First-principles data

HSE06 gives near-interface oxygen vacancy in a-Y2O3/a-SiO2 (distance to interface 1 = 4.3 Å, in a-Y2O3, Y coordination number 3) (remark: one site in one model; shallow levels aren't counted; a lower structure may be missing) a stable charge with the Fermi level at the VBM of amorphous Y2O3 of 2 e and a stable charge with the Fermi level at the CBM of amorphous Y2O3 of 0.00 e.